DFT results

CaSnPBr [R3m] by r2SCAN+rVV10 → cell volume per atom 28.3 A^3/atom
BiI2Cl [C2/m] by r2SCAN+D4 → theoretical minimum direct band gap 2.23 eV
HNaSe [P63mc] by r2SCAN meta-GGA → magnetic moment per atom 0.00 Bohr magnetons per atom
HgIn2Se2 (mercury indium selenide) [P-6m2] by r2SCAN meta-GGA → mass per unit volume 6.04 g cm⁻³, E_hull (compound itself excluded from the hull) 38 meV atom⁻¹, atomisation energy per atom 2.57 eV atom⁻¹
Bi2Li3S4Se2Y [P-3m1], gap: own, wavelength: 589, thickness: 500 by r2SCAN meta-GGA → theoretical absorption onset offset E_onset − Eg 0.45 eV, theoretical Kane energy parameter of the lowest vertical band-to-band transition 0.65 eV
NaLaNi3As3O [P4/nmm] by r2SCAN meta-GGA → magnetic moment per atom 0.00 Bohr magnetons per atom
InGa3Se4 (indium gallium selenide) [Pm] by r2SCAN+rVV10 → DOS effective mass of electrons mde 0.14 m_0, electron effective mass in the lightest direction 0.14 m_0, electron effective mass in the heaviest direction 0.15 m_0, interband spacing to the next-higher band at the electron band edge 0.30 eV, DOS effective mass md* for holes 0.69 m_0, hole effective mass in the lightest direction 0.14 m_0
YAlO3 (yttrium aluminum oxide) [R-3c] by r2SCAN+rVV10 → maximum zone-center phonon frequency without the nonanalytic correction 788 cm-1, position of the strongest Raman peak between 120 and 400 cm⁻¹ 371 cm-1, scattering efficiency S of the strongest band at Raman shifts from 120 to 400 cm⁻¹ 74.3 10⁻⁹ per cm and steradian, differential Raman cross-section per unit volume summed over all non-LO lines between 120 and 400 cm⁻¹ 101.4 10⁻⁹ per cm and steradian, peak area of the strongest Raman mode in the 120–400 cm⁻¹ region normalized to the area of the entire spectrum 63 %
B1 HfN, compare: structure by PBE against the same structure → energy with respect to the lower-energy polymorph reported for the trial (PBE) 22 meV atom⁻¹
BrCl4Zr [P-1] by optB86b-vdW → cell volume per atom 29.4 A^3/atom
RbNbWO6 [P41] by r2SCAN meta-GGA → E_form -2.62 eV atom⁻¹
AsCa3Cl3 [Pm-3m] by the Bethe-Salpeter equation (on r2SCAN's bands) → BSE binding energy of the lowest singlet exciton 0.304 eV, energy of the lowest singlet exciton relative to the lowest triplet 113.0 meV